DFT results

| compound | space group | system | method | result |
|---|---|---|---|---|
| ordered GeS$_{0.25}$Se$_{0.75}$ | Pm, No. 6 | - | GW (G0W0 from PBEsol) | theoretical smallest direct gap 1.469 eV |
| MnP-type PtSi | - | (001) biaxial strain, ε = +2% | DFT (LDA) | density of states within about 0.2 eV of the Fermi level 0.226 states/eV per atom; energy relative to the unstrained cell 10.37 meV/atom; mean in-plane stress, positive in tension 5.499 GPa |